We ran PET-OMAD-S (machine-learned potential) on an ultrathin sheet of TiZrSnS6 and found that its mixing energy relative to isostructural TiSn2S6 and TiZr2S6 sheets is 13.18 meV atom⁻¹.